With DFT-r2SCAN, we obtain for an In atom (bonded to 5 O at 2.05 to 2.31 Å) (the higher in coupling of 2 such) in In-Ga-Zn oxide (amorphous, 3:1:1 metal atomic ratio) (defect-free, quenched sample 2) (remark: such values missed their lab check, which had only other elements; a learned potential made the glass) a quadrupole coupling C_Q of ¹¹⁵In of -161 MHz and a field-gradient asymmetry η of 0.86.